First-principles data

Ra₃GaN₃ (100) surface (P4/mmm, No. 123) | r2SCAN | surface energy: 0.4 J/m2